Within HSE, monoclinic Ba2CN2I2 (space group C2/m) is found to have a calculated energy gap of 4.72 eV. trigonal Mn2OsC6As6 (space group P-31m) was studied in r2SCAN+SOC, where its calculated energy gap equals 0.00 eV. Within r²SCAN, hexagonal Zr3PtCu2Zn3 (space group P-62m) (remark: doubtful: it relaxed to a cell whose proportions differ from the given one's by over 8%) is found to have a calculated energy gap of 0.00 eV. In experiments on AlP (F-43m), the band gap is 2.5 eV (sphalerite, 298 K). Within WC, cubic AlP is found to have a calculated energy gap of 1.44 eV. Within OFR2, cubic Ti3Ag (space group Pm-3n) (-3% biaxial strain in the (001) plane, other dimensions held) is found to have a calculated energy gap of 0.00 eV. orthorhombic Ir2RhAl3 (space group Cmmm) (-2% biaxial strain in the (001) plane) was studied in PBEsol+DMFT, where its calculated energy gap equals 0.00 eV. Within RS-DDH, O1-NiO2 (space group P-3m1) (+1.5% shear strain between [11-20] and [0001]) is found to have a calculated energy gap of 2.40 eV. tetragonal AlGaN2 (space group P-4m2) (2 + 2 superlattice) was studied in HSE, where its calculated energy gap equals 4.07 eV. Within r2SCAN0, orthorhombic IrAsTe (space group Pca2_1) is found to have a calculated energy gap of 2.14 eV. trigonal Ge2Si (space group P-3m1) (+0.75% biaxial strain in the (0001) plane) was studied in HSE, where its calculated energy gap equals 1.01 eV. Within SOGGA, Ra2LaSbO6 (space group R-3) (on the lattice of Ra2LaBiO6) is found to have a calculated energy gap of 3.36 eV. monoclinic Ba2SrSb2AsP3 (space group Cm) was studied in HSE, where its calculated energy gap equals 0.00 eV. As measured, Mg2In (P-62m) has a band gap of 0 eV (a metal, no gap). Mg2In (space group P-62m) was studied in HSE12, where its calculated energy gap equals 0.00 eV. tetragonal SrCuH4 (space group I4/mcm) was studied in DFT-LDA, where its calculated energy gap equals 0.00 eV. Within HSE12s+SOC, monoclinic Ba4Mg2Sb3As (space group Cm) is found to have a calculated energy gap of 1.00 eV. Within HSE, monoclinic NaF2 (space group C2/m) is found to have a calculated energy gap of 2.25 eV.